Calculated properties

We ran HSE03 on NiAl (space group R-3m) and found that its theoretical band gap is 0.00 eV. Experimentally, NiAl (CsCl structure, Pm-3m) has a band gap of 0 eV (metallic, no gap).